First-principles data

Compound & Symmetry & Theory & ε$_1$ at 633 nm & Imaginary part of the dielectric function at 633 nm \\
\hline
Mg$_3$In$_{12}$Bi & No. 123 & r²SCAN & -42 & 17 \\
La$_3$Ru$_2$Cu & No. 123 & r²SCAN & 0.33 & 23 \\
Y$_2$MnRu$_3$ & No. 194 & r²SCAN & -1.3 & 25 \\
Sc2ZrRu3 & P-3m1 & r²SCAN & 7.5 & 17 \\
Pd$_5$SnBi & No. 123 & r²SCAN & -8.8 & 20 \\
La3Cu2Ga & Cmmm & r²SCAN & -4.3 & 20 \\
La$_3$Zn$_2$In & No. 65 & r²SCAN & -4.6 & 22 \\
Mg$_6$Pd & No. 63 & r²SCAN & -24 & 15 \\
BaRuIrSi$_2$ & No. 119 & r²SCAN & 3.7 & 12 \\
HoMgIn & No. 189 & r²SCAN & -5.0 & 26 \\
Ba$_2$Ag$_4$Zn$_3$Ga & No. 115 & r²SCAN & -14 & 18 \\
Au2Sb3 & R-3m & r²SCAN+rVV10 & -37 & 23 \\
SrSn$_2$ & No. 166 & r²SCAN & 21 & 20 \\
Zr5TiIn4 & P4/mmm & r²SCAN & 3.7 & 18 \\
Ba$_3$Pt$_2$Bi$_3$ & No. 63 & r²SCAN+rVV10 & 8.4 & 9.4 \\
Sr$_2$IrPtN & No. 123 & r²SCAN & -1.5 & 12 \\